Simulation summary

Formula	Case	Theory	Remark	Electrons lost by Rh according to Bader charge analysis [e]	net spin magnetization [μ_B]
added rhodium atom in amorphous SiO2 of low density	charge -1 e, most stable site in each amorphous cell, cell-averaged	DFT (r2SCAN)	the glass is a bond-switching model	-0.53	0.0